hybrid DFT (HSE06) gives CoSnF6 (R-3) a theoretical electronic band gap of 4.15 eV.